Simulation summary

scalar-relativistic PBE0 predicts that an isolated pair of neutral Ge atoms (lowest electronic state found, spin-unrestricted) (remark: unlike r2SCAN's) has a Nα − Nβ at R = 0.5 Å of 0.00. HSE06 on r²SCAN geometries gives an In atom (neighbours O at 2.05, 2.08, 2.14 and 2.28 Å; nearest metal Ga at 2.87 Å; 5.02 Å from the defect) at an O vacancy holding one H (charge 0; as H on metal; the missing O was bonded to 2 Ga and 1 Zn; nearest metals Ga at 1.9 Å, Zn at 1.9 Å, Ga at 2.5 Å, Ga at 3.2 Å and In at 3.4 Å) in amorphous In-Ga-Zn-O (In:Ga:Zn = 1:3:2) (remark: not checked against measurements; a learned potential made the glass; this method's Ga and In couplings were 30 to 70% too small in two measured radicals; the isotropic part lacks core polarization; this form is never the stable one in HSE06) an isotropic hyperfine interaction with the indium-115 nucleus of 2178 MHz, a smallest-magnitude principal value of the ¹¹⁵In hyperfine tensor of 2119 MHz, a middle eigenvalue of the In-115 hyperfine matrix (ordered by magnitude) of 2125 MHz and a largest-magnitude eigenvalue of the In-115 hyperfine matrix of 2289 MHz. r²SCAN-D4//PBE0-D3(BJ) gives the gas-phase reaction ReF6 → ReF5 + F (remark: spin-orbit coupling is treated only roughly) a bond dissociation energy at 298 K (as an enthalpy) of 427.9 kJ mol⁻¹. transition-state theory on ωB97M-V//r²SCAN+rVV10 predicts that tricarbonyl(trimethylenemethane)ruthenium adsorbed on a full inhibitor layer of benzoic acid (bound by PhCOOH + NH2* → C7H5O2* + NH3; 4.3 per nm²) on amorphous Si3N4 with 4.3×10¹⁴ cm⁻² NH2 and 4.3×10¹⁴ cm⁻² NH (1.16 nm² periodic slab model) (remark: not checked against measurements; one patch of a glass that a learned potential made; the slab has a lower form; with estimated vibrations) has a log10(k_des/s⁻¹) for molecular desorption at 150 °C of 12.1.